Simulation summary

Q: What does LDA give for Sc₃SiS₂ [Immm, no. 71] (ε_biax = -0.5% in the (001) plane)?
A: The electronic density of states near the Fermi level (within about 0.2 eV) is 0.320 states/eV per atom.

Q: What does r²SCAN give for IrCo₂CuAl₄ [R3̄m, no. 166]?
A: The electronic density of states near the Fermi level (within about 0.2 eV) is 0.608 states/eV per atom.

Q: What does PBEsol give for Ti2In3 [P4/m]?
A: The electronic density of states near the Fermi level (within about 0.2 eV) is 0.649 states/eV per atom, the Voigt–Reuss–Hill shear modulus is 55.06 GPa, the Young's modulus (Voigt–Reuss–Hill average) is 139.2 GPa, the elastic constant C11 is 162.1 GPa, the elastic constant C12 is 63.50 GPa and the elastic constant C13 is 71.76 GPa.

Task: estimate the r²SCAN-L result for TaNbNi [Fmmm, no. 69].
Answer: electronic density of states near the Fermi level (within about 0.2 eV) 1.062 states/eV per atom